Simulation summary

Crystal, Space group, Functional, Calculated DD-RSH-CAM band gap [eV]
Cd4AuAl(BF4)4F12, "P-1, #2", DD-RSH-CAM, 6.89
Li6Nb5WOF35, "P1, #1", DD-RSH-CAM, 9.28
Ba2SrTeO6, "C2/m, #12", DD-RSH-CAM, 7.12